DFT results

r2SCAN+D3(BJ) predicts that a two-dimensional crystal of HfSnPtSe$_{6}$ (space group #146) (number of layers: 2) has an electron effective mass of 1.44 m_e.
GGA-PBEsol gives Ga$_{4}$Al$_{2}$PSb$_{4}$As (space group #1) an electron effective mass of 0.05 m_e.